Crystal  Space group  Method  Result  measured
monoclinic In2Ge  #11  PBEsol  crystallographic density D_x 6.65 g cm⁻³; DOS at E_F 0.34 per eV per atom  -
tetragonal TiO2  #122  r2SCANh  formation energy per atom -3.21 eV atom⁻¹  TiO2 (phase not stated): formation enthalpy -224.6 kcal/mol
tetragonal SrAg2F8  #124  r2SCAN  magnetic moment per atom 0.00 μB/atom  -
cubic TiMnFeGa  #216  r2SCAN+rVV10  magnetic moment per atom 1.05 μB/atom  -
monoclinic LaVF7  #14  r2SCAN+U+rVV10  cell volume per atom 13.6 Å³ per atom  -
monoclinic Zr2S5  #11  r2SCAN+rVV10  cell volume per atom 21.9 Å³ per atom  -
monoclinic MnOCl  #11  r2SCAN+rVV10  largest site-resolved magnetic moment 3.25 μB; magnetization 0.00 T  -
hexagonal SrSc12S19  #194  HSE06  calculated energy gap 2.34 eV  -